crystal	system	theory	remark	result
amorphous ZrO₂ capacitor with TiN(001) electrodes and 5.2 excess O atoms per nm²	Zr atom (bonded to 5 O at 2.06 to 2.33 Å and 2 N at 2.09 to 2.73 Å; bonded to the added N; 2.7 Å into the amorphous ZrO2 from the electrode's outer plane) at N on O's site (2.0 Å into the amorphous ZrO2 from the electrode's outer plane) in a stack	PBEsol ΔSCF on r²SCAN geometries	atoms' shifts narrowly missed their lab check; one small model of the interface	change in the same atom's Zr 3d binding energy on introducing the defect -0.40 eV; contribution of initial-state effects to the zirconium 3d XPS shift compared with the same atom without the defect -0.38 eV; contribution of final-state screening to the zirconium 3d XPS shift compared with the same atom without the defect -0.02 eV
amorphous ZrO2 on amorphous Al2O3	Zr atom (bonded to 5 O at 2.01 to 2.12 Å; 3.6 Å from the defect's centre; 0.8 Å into the amorphous ZrO2 from the interface) at an O vacancy (charge +2; 4.1 Å into the amorphous ZrO2 from the interface) in a stack	r²SCAN ΔSCF on HSE06 geometries	atoms' shifts narrowly missed their lab check; one small model of the interface; includes a wider rearrangement of the stack	change in the same atom's Zr 3d binding energy on introducing the defect 0.64 eV
interface model of orthorhombic Hf₀.₅Zr₀.₅O₂(100) on a-SiO₂	Zr atom (bonded to 6 O at 2.04 to 2.30 Å and 1 Si at 2.76 Å; 2.1 Å from the defect's centre; 1.3 Å into the orthorhombic Hf0.5Zr0.5O2 from the interface) at an O vacancy (charge -2; 0.4 Å into the orthorhombic Hf0.5Zr0.5O2 from the interface) in a stack	r²SCAN ΔSCF on HSE06 geometries	atoms' shifts narrowly missed their lab check; one small model of the interface; the alloy is an ordered stand-in	change in the same atom's Zr 3d binding energy on introducing the defect -1.92 eV
β-Ga₂O₃	nearest-neighbor Zr(Ga)–In(Ga) pair, charge +1, on the Ga site with 6 O at 1.94 to 2.07 Å, atom: Zr with 6 O at 2.02 to 2.19 Å, part of the defect	r²SCAN ΔSCF	such values missed their lab check, which had only other elements	ΔEB(Zr 3d) relative to Zr_Ga (q = +1) 0.00 eV; initial-state Zr 3d binding-energy shift with respect to the Zr_Ga defect with charge +1 0.01 eV; final-state screening term in ΔEB(Zr 3d) relative to Zr_Ga(q = +1) -0.01 eV
bixbyite Y₂O₃	point defect Zr(Y), charge -1, on the Y site with 6 O at 2.25 to 2.33 Å, atom: Zr with 6 O at 2.11 to 2.74 Å, part of the defect	r²SCAN ΔSCF	such values missed their lab check, which had only other elements	ΔEB(Zr 3d) relative to Zr_Y (q = +1) -2.07 eV; initial-state Zr 3d binding-energy shift with respect to the Zr_Y defect with charge +1 -1.32 eV; final-state screening term in ΔEB(Zr 3d) relative to Zr_Y(q = +1) -0.75 eV
ZrO₂ on SiO₂ (both amorphous)	Zr atom (bonded to 7 O at 1.97 to 2.55 Å; 2.8 Å from the defect's centre; 2.9 Å into the amorphous ZrO2 from the interface) at interstitial H (charge +1; 4.6 Å into the amorphous ZrO2 from the interface) in a stack	PBEsol ΔSCF on HSE06 geometries	atoms' shifts narrowly missed their lab check; one small model of the interface	Zr 3d binding energy shift relative to the average inside the defect-free amorphous ZrO₂ 0.12 eV; initial-state (IS) core-level shift ΔEIS of Zr 3d, with the mean binding energy inside the defect-free amorphous ZrO₂ taken as zero 0.06 eV; ΔBE(Zr 3d), final-state component, w.r.t. avg. BE inside defect-free a-ZrO₂ 0.06 eV
monoclinic ZrO₂	nearest-neighbor V(O)–La(Zr) pair, charge -1, on the O site with 3 Zr at 2.05 to 2.16 Å, atom: Zr with 6 O at 2.05 to 2.31 Å, 2.2 Å from the defect	HSE06 ΔSCF on r²SCAN geometries	such values missed their lab check, which had only other elements	Zr 3d binding energy shift with respect to the pristine bulk -1.66 eV